First-principles data

MACE-MPA-0+D3(BJ) (machine-learned potential) gives Ba2LaTaSe6 in R-3 a shear modulus (Hill average) of 9.87 GPa, a Young's modulus (Hill average) of 27.95 GPa, an elastic constant C11 of 88.56 GPa, an elastic constant C12 of 56.19 GPa, an elastic constant C13 of 40.81 GPa and an elastic constant C33 of 61.88 GPa.